Task: estimate the GGA-PBEsol result for Sr3MnFeO7 (I4mm) (remark: doubtful).
Answer: spin polarisation near the Fermi level -29.99 %

Task: estimate the r2SCAN+rVV10 result for a sheet of VSe5 (Cmcm) (2 layers).
Answer: spin polarisation near the Fermi level 37.73 % and largest spin moment on one atom 1.289 μB